r2SCAN+U predicts that triclinic Rb2Co(H2P2O7)2·2H2O [P-1, no. 2] has an elastic modulus c44 of 11.1 GPa, an elastic modulus c55 of 7.2 GPa, an elastic modulus c66 of 8.7 GPa, an elastic modulus c14 of 0.0 GPa, an elastic modulus c15 of 2.5 GPa and an elastic modulus c16 of 6.9 GPa.
r2SCAN meta-GGA gives ZrV8W3 [P3m1] a N(E_F) including spin-orbit coupling of 0.54 per eV per atom and a cohesive energy E_c including the spin-orbit interaction of 5.46 eV/atom.